Computed values

- BeCdSeTe (space group Pmm2): LDA calculated electronic band gap 1.01 eV
- Si2GeSn (space group P3m1), -1% biaxial strain in the (10-10) plane: WC mean atomic volume 24.1 Å³/atom
- Nb3WO8 (space group Pm-3m), +1.6% uniaxial strain along [111]: r²SCAN-L mean atomic volume 10.3 Å³/atom
- ScHfC2 (space group P63/mmc): r²SCAN calculated electronic band gap 0.00 eV
- Fe3Co2 (space group Fmmm): r²SCAN total magnetic moment per atom 2.39 Bohr magnetons per atom
- ordered LaAl0.5Ga0.5 (space group Amm2), on the lattice of La2AlSi: PBEsol (remark: without LO-TO splitting) highest optical phonon frequency at Γ 302 cm^-1
- CuAgB2S2Se2 (space group C2): r²SCAN static dielectric constant κ 9.9
- ZrPd5 (space group Cmmm): EAM (force field) frequency of the lowest Γ-point optical mode (negative values denote imaginary frequencies) 100.3 cm^-1
- Na2MnSnS4 (space group I-4): LDA largest local spin magnetic moment μ_spin 4.058 μB
- W10AgAu (space group C2/m): r²SCAN frequency of the lowest Γ-point optical mode (negative values denote imaginary frequencies) 41.66 cm^-1
- Ti4C2GeAl (space group P-6m2): PBEsol bulk modulus B 156 GPa
- Ba2CaS3 (space group Immm): MACE-MPA-0 (machine-learned potential) mean atomic volume 30.4 Å³/atom